Simulation summary

DFT (r2SCAN) run on V3Ni20B6 in Fm-3m finished: mean Bader charge (V) = 1.23 e, mean Bader charge (Ni) = -0.10 e, mean Bader charge (B) = -0.29 e